With r²SCAN, we obtain for decohesion at a (111) layer of interstitial nitrogen atoms in Al (Fm-3m) (N in the uncleaved crystal, N areal density 3.63 nm⁻², i.e. 1 per 4 primitive 2D cells, uncharged cell, interlayer spacing 2.30 Å at the cut) (remark: estimated from the stress that remains) an expansion normal to the sheet of 0.31 Å.